Ca1 Fe1 La1 O6 Ti1 (Pc) by r2SCAN+U and HSE06 -> C44 109 GPa, C55 101 GPa, C66 85.6 GPa, C15 -1.1 GPa, C25 1.1 GPa, C35 -0.8 GPa
cubic zirconium oxysulfide by r²SCAN -> electron polaron coupling constant α 1.40, electron polaron binding energy Ep 85 meV, polaron mass for electrons 1.5 mₑ, hole Fröhlich parameter αh 1.25, hole polaron binding energy 76 meV, hole effective mass including the polaron correction 1.5 mₑ
chromium aluminum carbide (R-3m) by r²SCAN -> percent change in lattice parameter a per 1% change in volume 0.34, Δc/c0 in percent at a ΔV/V0 of 1% 0.32
Bi1 In3 S6 (P2_1/m) by r2SCAN+rVV10 -> percent change in lattice parameter a per 1% change in volume 0.20, percentage b-axis strain at 1% volumetric strain 0.13, Δc/c0 in percent at a ΔV/V0 of 1% 0.32
Ca3MgSe4 (P4/mmm) by r2SCAN+rVV10 -> Ca-projected mean phonon frequency 188 cm^-1, Mg-projected mean phonon frequency 145 cm^-1, Se-projected mean phonon frequency 129 cm^-1
Cr1 O4 Rh1 Zn1 (Imma), at a temperature of 300 K by r2SCAN+U -> phonon frequency at 50% of cumulative κ_lat (grain size 100 nm) 111 cm^-1, phonon frequency at 90% of cumulative κ_lat (grain size 100 nm) 255 cm^-1
P2 Rb2 S6 (Immm), free carriers (electrons) by HSE06 + SOC -> S (900 K, doping 1e+18 cm⁻³) -696 uV/K, S (900 K, doping 1e+19 cm⁻³) -498 uV/K, S (900 K, doping 1e+20 cm⁻³) -300 uV/K, S (900 K, doping 1e+21 cm⁻³) -110 uV/K
Cr1 S4 Sc1 Zn1 (Imma) by r²SCAN -> Zn-projected mean phonon frequency 144 cm^-1, Sc-projected mean phonon frequency 220 cm^-1, Cr-projected mean phonon frequency 221 cm^-1, S-projected mean phonon frequency 262 cm^-1